First-principles data

Cmcm YSi(001) on Pnma Cr3C(001) | r²SCAN+rVV10 | work of separation: 3.52 J/m² | shortest distance across: 2.27 Å | contact potential: -1.17 eV
cubic CsF(110) on a cubic BaSnO₃(110) substrate, lattice match 3 | r²SCAN+rVV10 | work of separation: 0.926 J/m² | shortest distance across: 2.55 Å | interface dipole: -1.94 eV
orthorhombic GeSe(100) on a cubic SrO(100) substrate, lattice match 2 | r²SCAN+rVV10 | work of separation: 0.684 J/m² | shortest distance across: 1.88 Å | interface dipole: 1.76 eV
rhombohedral MgPdF₆(011̄2) on an orthorhombic FeP₂(010) substrate | r²SCAN+rVV10 | work of separation: 2.25 J/m² | shortest distance across: 1.57 Å | interface dipole: 2.09 eV
cubic HfC(100) on a hexagonal Zn(0001) substrate | r²SCAN+rVV10 | work of separation: 1.75 J/m² | shortest distance across: 2.04 Å | contact potential: 0.0101 eV
rhombohedral KYS₂(101̄4) on a cubic GaAs(110) substrate | r²SCAN+rVV10 | work of separation: 0.528 J/m² | shortest distance across: 2.43 Å | interface dipole: -1.36 eV
Sr-terminated SrZrO₃(101) (orthorhombic perovskite structure) with an Ir(001) overlayer | r²SCAN+rVV10 (remark: this method failed a lab check: a work of adhesion's change between two substrates) | work of separation: 1.48 J/m² | work of adhesion (at most twice the metal's surface energy): 1.48 J/m² | contact angle: 126 degrees
cubic Co₂FeGa(110) on an orthorhombic RuB₂(110) substrate | r²SCAN+rVV10 | work of separation: 4.18 J/m² | shortest distance across: 2.12 Å | contact potential: -0.685 eV